ordered Mg₀.₅Zn₀.₅SnO₃ [R3, #146] / a calculation of effective masses (r2SCAN on HSE06's structure, without spin-orbit coupling) / hole effective mass in the lightest direction: 3.09 m₀ / hole effective mass in the heaviest direction: 3.26 m₀ / VB1–VB2 splitting at the VBM: 0.22 eV / closest approach in energy of the next band to the lowest conduction band in the vicinity of the CBM: 4.13 eV / closest approach in energy of the top valence band to the next lower band around the VBM: 0.06 eV / splitting between the spin-up and spin-down conduction band minima: 0.00 eV
K₂Na(BF₄)₃ [P2₁3, #198] / r2SCAN+rVV10 / calculated band-gap energy: 8.6 eV
ScTeCl [Cmcm] / vdW-DF3-opt2 / ρ_calc: 4.24 g/cm³ / decomposition energy (negative if stable): 36 meV atom⁻¹
GaTiO₃I [R-3, #148] / r2SCAN with spin-orbit coupling / spin splitting at the top of the valence band with the r2SCAN meta-GGA: 0.000 meV / Rashba spin-orbit coupling strength at the top of the valence band in r2SCAN: 0.00 eV Å / CBM spin splitting (r2SCAN): 0.000 meV / Rashba coupling strength αR at the bottom of the conduction band in r2SCAN: 0.00 eV Å / valence-band-edge valley splitting calculated with r²SCAN: 0.000 meV
half-Heusler MgCuBi / DFT (PBEsol) / resistivity of a square wire of width 8 nm at 300 K, including spin-orbit coupling: 37.7 uOhm cm
Ca₇F₁₂ [P-1, #2] / r2SCAN+rVV10 / E_f: -4.0 eV atom⁻¹
4H-tin(IV) selenide / hybrid DFT (HSE06) / calculated minimum direct band gap: 1.38 eV [observed: SnSe2 (CdI2 type (C6), P-3m1): smallest direct gap 1.62 eV (direct transition, optical absorption)]
LiHS (lithium hydrogen sulfide) [Ama2, #40] / G0W0 with spin-orbit coupling / calculated band-gap energy: 6.3 eV
BaCuZnAs₂ [I-4m2, #119] / r2SCAN+rVV10 / net magnetization: 0.0 μB/atom
Cs₃Na₂SnAs₃ [P-62m, #189] / r2SCAN+rVV10 / E_f: -0.5 eV atom⁻¹
Sr₃Tl₁₃ [Im-3m, #229], wavelength: 532, thickness: 10 / DFT (PBEsol) / minimum plasma energy over polarizations: 4.63 eV / middle principal plasma frequency normalised by the highest: 1 / R at 532 nm: 78 % / −Re(ε)/Im(ε) at a wavelength of 532 nm: 1.65 / L* value: 91 / CIELAB a*: 1
Pd₃Te₂ [R32, #155] / DFT (r2SCAN) / net magnetization: 0.0 μB/atom
Ga₃I₂Br [Cm, #8] / G0W0 from r2SCAN (with r2SCAN's spin-orbit coupling added) / calculated minimum direct band gap (G0W0+SOC): 1.46 eV / calculated energy of the minimum direct gap above Eg in G₀W₀ with SO coupling: 0.00 eV
LiNbO₂ (lithium niobite) [P6₃/mmc, #194] / hybrid DFT (HSE06) / calculated band-gap energy: 2.4 eV
Cu₂ZrSI₄ [I4/m, #87] / DFT (r2SCAN) / optical dielectric constant: 8.68
vanadium aluminium carbide MAX phase [P6₃/mmc, #194] / DFT (r2SCAN) / 300 K resistivity of 8-nm-wide square nanowires calculated with the r²SCAN functional: 22.0 uOhm cm
SrHg₃Bi [Cm, #8] / DFT (r2SCAN) / V/N: 30 Å^3/atom
Sr₂GaN₂I [R-3m, #166] / r2SCAN+rVV10 (remark: or more) / hole effective mass in the heaviest direction: 50 m₀
AgCa2LaS4 [Cmmm] / hybrid DFT (HSE06) / calculated minimum direct band gap: 3.30 eV
Cs2AuF [P21/m] / r2SCAN+rVV10 / net magnetization: 0.0 μB/atom
Zn₂Si₂O₃(PO₄)₂ [C2, #5] / DFT (r2SCAN) / net magnetization: 0.0 μB/atom
Li₃B₂ [I4₁/amd, #141] / DFT (r2SCAN) / E_f: 0.0 eV atom⁻¹
KBaPd₄Bi₄ [P4mm, #99] / DFT (r2SCAN) / ρ_calc: 9.06 g/cm³ / decomposition energy (negative if stable): 19 meV atom⁻¹ / crystal binding energy relative to isolated atoms: 3.36 eV atom⁻¹ / total DOS at the Fermi energy: 0.47 per eV per atom
SrZnSbF [P4/nmm, #129] / r2SCAN+rVV10 / net magnetization: 0.0 μB/atom